- adsorbed CH3CH2OH on Ru(0001) with preadsorbed F at 11.8 atoms/nm², surface cell area 1.02 nm²: rev-vdW-DF2 (remark: this method missed its lab check on clean surfaces) ΔE_ads (negative for stable adsorption) -1.56 eV, shift in adsorption energy vs. the clean surface (positive if weaker) -0.73 eV